Computed values

bilayer of WSiGeN4 (N-Ge-N-W-N-Si-N from the bottom) on WSi2N4 in AbBcBbA CbBaBbC stacking, stacking sequence read from the bottom up, capital letters denote anions, lattice-matched by strain by HSE06-D3(BJ) on r2SCAN+rVV10 geometries (remark: not checked against measurements; sensitive to the layer spacing, which this method didn't relax) => energy above the AbBcBbA BaAcAaB stacking 56.43 meV per unit cell